Formula & Space group & System & Functional & Remark & Result \\
\hline
Hf2NP & R-3m & (11-20) surface, 3.4 Å film & PET-OMat-S (machine-learned potential) & - & surface energy σ 1.26 J m⁻² \\
PtO & P42/mmc & Au substituting for Pt, 1 in 16 & DFT (r2SCAN) & doubtful & net magnetic moment of the simulation cell (spin only) 0.447 μ_B; maximum spin magnetic moment on a single atom 0.183 μ_B \\
MgZnSnGeO6 & R3 & Cd substituting for Zn, 1 in 4 & optB88-vdW & doubtful: it includes the strain energy of another functional's geometry & ΔE$_{sub}$ 0.81 eV \\
PtTe & R$\bar{3}$m & (10$\bar{1}$1) surface plane, 13.5 Å slab & DFT (PBEsol) & - & average nearest-neighbour interatomic distance 2.567 Å; film thickness measured between the outermost atomic centers 13.99 Å; shortest interatomic distance d$_{min}$ 2.555 Å \\
LaNiBN & P4/nmm & Cu substituting for Ni, 1 in 8 & DFT-LDA & - & DOS within ~0.4 eV of E$_{F}$ 0.389 states/eV per atom \\
Bi$_{2}$Ru$_{2}$O$_{7}$ (bismuth ruthenium oxide) & I4$_{1}$/amd & neutral H interstitial (H$_{\mathrm{i}}$), 44-atom cell, μ$_{i}$ = μ$_{i}$(pure element) & DFT-LDA & doubtful & energy of formation 0.30 eV \\
CdHgTe$_{2}$ & P3m1 & neutral H interstitial (H$_{\mathrm{i}}$), 36-atom cell, μ$_{i}$ = μ$_{i}$(pure element) & r2SCAN+rVV10 & doubtful: it includes the strain energy of another functional's geometry & energy of formation 1.55 eV \\
PbSiC$_{2}$ & R3m & - & r2SCAN+D3(BJ) & - & calculated smallest direct gap 0.856 eV \\